Simulation summary

* V2Pt (I4/mmm), (001) surface, 11.8 Å film: GGA-PBEsol vacuum work function 5.0 eV